Computed values

Calculations on H at an interstitial site in a-InGaZnO₄ (OH species in charge state +1, O–Ga bond length 1.90 Å, O–In bond length 2.29 Å, nonbonded H···O 1.74 Å to the next O) with r²SCAN (remark: a learned potential made the glass; this method's wavenumbers just missed their lab check) yield an O-H stretching vibration wavenumber without anharmonic correction of 3320 cm^-1, an O-H bond length of 0.985 angstrom and a Q_B(H) of 0.61 e.